DFT results

Calculations on an isolated pair of neutral Rh and Lu atoms (lowest electronic state found, head-on collision, by centre-of-mass energy) with scalar-relativistic Hartree-Fock (remark: not checked against measurements) yield a r_min at 1000 eV of 0.709 Å and a r_min at 3000 eV of 0.524 Å. With scalar-relativistic LDA, we obtain for a pair of neutral Ga and Ag atoms in vacuum (lowest state identified, atoms colliding head-on, vs. initial relative kinetic energy) (remark: not checked against measurements) a r_min at 1 eV of 1.803 Å, a r_min at 3 eV of 1.718 Å, a r_min at 10 eV of 1.553 Å, a r_min at 30 eV of 1.349 Å, a r_min at 100 eV of 1.101 Å and a r_min at 300 eV of 0.864 Å. Calculations on a pair of neutral Al and Zr atoms in vacuum (lowest state identified, atoms colliding head-on, vs. initial relative kinetic energy) with scalar-relativistic ωB97M-V (remark: not checked against measurements) yield a r_min at 1000 eV of 0.509 Å and a r_min at 3000 eV of 0.3343 Å. Calculations on a pair of neutral N and Ag atoms in vacuum (lowest state identified, atoms colliding head-on, vs. initial relative kinetic energy) with scalar-relativistic MP2 (remark: not checked against measurements) yield a r_min at 1000 eV of 0.4358 Å and a r_min at 3000 eV of 0.2814 Å. Calculations on a pair of neutral Li and Ir atoms in vacuum (lowest state identified, atoms colliding head-on, vs. initial relative kinetic energy) with scalar-relativistic MP2 (remark: not checked against measurements) yield a r_min at 300 eV of 0.534 Å, a r_min at 1000 eV of 0.3526 Å and a r_min at 3000 eV of 0.2213 Å. Calculations on a pair of neutral Na and Ge atoms in vacuum (lowest state identified, atoms colliding head-on, vs. initial relative kinetic energy) with scalar-relativistic ωB97M-V (remark: not checked against measurements) yield a r_min at 1 eV of 1.943 Å, a r_min at 3 eV of 1.762 Å, a r_min at 10 eV of 1.451 Å, a r_min at 30 eV of 1.148 Å, a r_min at 100 eV of 0.881 Å and a r_min at 300 eV of 0.665 Å. With scalar-relativistic PBE0, we obtain for a pair of neutral Nb and Ag atoms in vacuum (lowest state identified, atoms colliding head-on, vs. initial relative kinetic energy) (remark: not checked against measurements) a r_min at 1 eV of 2.061 Å, a r_min at 3 eV of 1.919 Å, a r_min at 10 eV of 1.684 Å, a r_min at 30 eV of 1.433 Å, a r_min at 100 eV of 1.154 Å and a r_min at 300 eV of 0.919 Å. Calculations on a pair of neutral V and Mn atoms in vacuum (lowest state identified, atoms colliding head-on, vs. initial relative kinetic energy) with scalar-relativistic MP2 (remark: not checked against measurements; far from CCSD(T), as second order isn't enough) yield a r_min at 30 eV of 1.039 Å. With scalar-relativistic Hartree-Fock, we obtain for a pair of neutral As and Tl atoms in vacuum (lowest state identified, atoms colliding head-on, vs. initial relative kinetic energy) (remark: not checked against measurements) a r_min at 300 eV of 0.942 Å, a r_min at 1000 eV of 0.696 Å and a r_min at 3000 eV of 0.510 Å. Calculations on a pair of neutral Sr and Zr atoms in vacuum (lowest state identified, atoms colliding head-on, vs. initial relative kinetic energy) with scalar-relativistic ωB97M-V (remark: not checked against measurements) yield a r_min at 1000 eV of 0.644 Å and a r_min at 3000 eV of 0.4619 Å. With scalar-relativistic Hartree-Fock, we obtain for an isolated pair of neutral Se and Zr atoms (lowest electronic state found, head-on collision, by centre-of-mass energy) (remark: not checked against measurements) a r_min at 1000 eV of 0.623 Å and a r_min at 3000 eV of 0.4448 Å. With scalar-relativistic ωB97M-V, we obtain for a pair of neutral Ne and Fe atoms in vacuum (lowest state identified, atoms colliding head-on, vs. initial relative kinetic energy) (remark: not checked against measurements) a r_min at 1 eV of 1.936 Å, a r_min at 3 eV of 1.602 Å, a r_min at 10 eV of 1.327 Å, a r_min at 30 eV of 1.086 Å, a r_min at 100 eV of 0.818 Å and a r_min at 300 eV of 0.590 Å. Calculations on an isolated pair of neutral Fe and Kr atoms (lowest electronic state found, head-on collision, by centre-of-mass energy) with scalar-relativistic CCSD(T) (remark: not checked against measurements; less sure, as one determinant describes the pair poorly) yield a r_min at 1 eV of 2.376 Å, a r_min at 3 eV of 1.949 Å and a r_min at 10 eV of 1.599 Å. Calculations on a pair of neutral Mg and Sc atoms in vacuum (lowest state identified, atoms colliding head-on, vs. initial relative kinetic energy) with scalar-relativistic PBE0 (remark: not checked against measurements) yield a r_min at 1000 eV of 0.4187 Å and a r_min at 3000 eV of 0.2595 Å. With scalar-relativistic LDA, we obtain for a pair of neutral Se and Pt atoms in vacuum (lowest state identified, atoms colliding head-on, vs. initial relative kinetic energy) (remark: not checked against measurements; lacks spin-orbit coupling, which matters here) a r_min at 1 eV of 1.686 Å, a r_min at 3 eV of 1.643 Å, a r_min at 10 eV of 1.536 Å, a r_min at 30 eV of 1.374 Å and a r_min at 100 eV of 1.147 Å. With scalar-relativistic Hartree-Fock, we obtain for a pair of neutral Ca and Xe atoms in vacuum (lowest state identified, atoms colliding head-on, vs. initial relative kinetic energy) (remark: not checked against measurements) a r_min at 1 eV of 2.919 Å, a r_min at 3 eV of 2.422 Å, a r_min at 10 eV of 1.985 Å, a r_min at 30 eV of 1.607 Å, a r_min at 100 eV of 1.206 Å and a r_min at 300 eV of 0.890 Å.